Q: What does GGA-PBEsol give for tetragonal ZnNiLa2C (P4/mmm)?
A: The DOS within ~0.2 eV of EF is 0.833 states/eV per atom, the isotropic shear modulus μ (Hill approximation) is 37.65 GPa, the Young's modulus (Voigt–Reuss–Hill average) is 98.87 GPa, the single-crystal elastic constant C11 is 159.0 GPa, the single-crystal elastic constant C12 is 38.01 GPa and the single-crystal elastic constant C13 is 44.59 GPa.